According to ωB97M-V/SMD//B3LYP-D4 with no outer waters, aqueous [Au(C2H3N3)2]⁺ (linear, singlet, ligand bound by 2 ring N, protonated at ring N ×2; ligand, in any protonation state: 1,2,4-triazole) has an Au–ligand Wiberg bond order (ring N donor) of 0.39.